Computed values

monoclinic ZrO2 (space group P21/c), Al on Zr's site, charge 0, spin 1/2, about C1 symmetry, nucleus: Zr with 7 O at 2.04 to 2.30 Å, 4.77 Å from the atom with the most spin by HSE06 (remark: a lower, rearranged state exists) => ⁹¹Zr quadrupole coupling constant C<sub>Q</sub> -28.4 MHz, η<sub>EFG</sub> 0.47, net unpaired spin inside the atomic Voronoi polyhedron 0.001 electrons
HfZrO4 (space group Pc), interstitial N, polar orthorhombic phase, Hf and Zr in alternate (001) planes, charge 0, spin 1/2, about C1 symmetry, nucleus: Zr with 7 O at 2.03 to 2.27 Å, 4.58 Å from the atom with the most spin by DD-PBE0 on HSE06 geometries => ⁹¹Zr quadrupole coupling constant C<sub>Q</sub> 16.1 MHz, net unpaired spin inside the atomic Voronoi polyhedron 0.003 electrons